{"formula": "MgSr2H6", "sg": "No. 164", "case": "[11-20] axis strained by +2%, remaining dimensions unchanged", "xc": "vdW-DF-cx", "remark": "doubtful", "electron effective mass m* [m_e]": 0.40}
{"formula": "C10H10Cl2CdN6O2", "sg": "No. 2", "xc": "TASK", "remark": "doubtful", "electron effective mass m* [m_e]": 6.14}
{"formula": "X2-Y2SiO5", "sg": "C2/c", "case": "+1.5% biaxial strain in the (010) plane, other dimensions held", "xc": "PBEsol", "electron effective mass m* [m_e]": 0.54}
{"formula": "MgSnP2O8", "sg": "C2/m", "case": "-0.5% biaxial strain in the (010) plane", "xc": "r2SCAN", "electron effective mass m* [m_e]": 0.57}
{"formula": "Na3Ba3As2Bi", "sg": "No. 189", "case": "under 4.5 GPa pressure", "xc": "LDA", "electron effective mass m* [m_e]": 0.20}
{"formula": "boron phosphide (BP)", "sg": "No. 194", "case": "under biaxial strain of -1.5% in the (0001) plane", "xc": "r²SCAN+rVV10", "electron effective mass m* [m_e]": 0.40, "measured": "unstrained BP (zincblende, F-43m): electron mass = 0.67 m_e (300 K)"}
{"formula": "C6H2Br2N2O", "sg": "No. 19", "case": "under 2 GPa pressure", "xc": "rVV10", "electron effective mass m* [m_e]": 3.52}
{"formula": "C5RuSe5", "sg": "No. 15", "case": "under 8 GPa pressure", "xc": "PBEsol", "electron effective mass m* [m_e]": 0.70}
{"formula": "Al3GaP2Sb2", "sg": "No. 38", "case": "-1% [001] uniaxial strain", "xc": "optB88-vdW", "remark": "doubtful", "electron effective mass m* [m_e]": 0.13}
{"formula": "C8H8Br4", "sg": "P21/c", "xc": "rVV10", "remark": "doubtful", "electron effective mass m* [m_e]": 2.24}
{"formula": "AgRuF6", "sg": "No. 148", "case": "+2.4% [0001] uniaxial strain", "xc": "PBEsol", "remark": "doubtful", "electron effective mass m* [m_e]": 1.48}
{"formula": "BaSiCl6", "sg": "Fm-3m", "xc": "HSEsol+SOC", "electron effective mass m* [m_e]": 0.55}
{"formula": "Zn2Si2P3Sb", "sg": "C2", "xc": "HSEsol", "electron effective mass m* [m_e]": 0.29}
{"formula": "C6H6Br2As2O", "sg": "P-1", "xc": "r²SCAN+D3(BJ)", "electron effective mass m* [m_e]": 2.16}
{"formula": "ZnHgCd2S4", "sg": "No. 6", "case": "under biaxial strain of -1.5% in the (001) plane", "xc": "PBEsol", "electron effective mass m* [m_e]": 0.10}
{"formula": "PtNa2C6N6", "sg": "No. 162", "xc": "PBEsol", "remark": "doubtful: the result may have an error that comes from the set-up or the analysis", "electron effective mass m* [m_e]": 3.01}